Calculated properties

r2SCAN molecular dynamics run on SiC (F-43m, cubic), PKA on the C sublattice, E_PKA = 46.9 eV, single run, coordination 4 Si, 184-atom box, 0 K, recoil angle ≈3° to [-1-1-1] and 3° to a PKA-to-neighbor bond vector, impact parameter b = 0.1 Å for Si 1.9 Å ahead finished: PKA displacement magnitude Δr(t = 24.18 fs) = 1.43 Å, PKA displacement magnitude Δr(t = 36.8 fs) = 2.03 Å, PKA displacement magnitude Δr(t = 54.84 fs) = 1.84 Å, PKA displacement magnitude Δr(t = 81.18 fs) = 1.78 Å, PKA displacement magnitude Δr(t = 120.77 fs) = 0.44 Å, PKA displacement magnitude Δr(t = 182.19 fs) = 0.22 Å
r2SCAN molecular dynamics run on Si3N4, PKA on the N sublattice, β-Si3N4 lattice, site on a triad axis, 3-fold coordinated by Si, cell size 182 atoms, temperature 0 K, knock-on ca. 3° off a neighbour-to-site bond vector, aimed 58° off a bonded neighbour, inclined 92° to the c direction, N atom at a lateral offset of 1.2 Å and a forward distance of 2.5 Å, one event with 17.2 eV transferred to the struck atom finished: PKA displacement magnitude Δr(t = 2.98 fs) = 0.45 Å, PKA displacement magnitude Δr(t = 3.78 fs) = 0.56 Å, PKA displacement magnitude Δr(t = 5.46 fs) = 0.78 Å, PKA displacement magnitude Δr(t = 8.29 fs) = 1.11 Å, PKA displacement magnitude Δr(t = 11.5 fs) = 1.43 Å, PKA displacement magnitude Δr(t = 17.7 fs) = 1.97 Å